## K$_{2}$MgMnF$_{6}$ (C2/m, no. 12)
PBE results
Debye temperature derived from elastic moduli: 395.3 K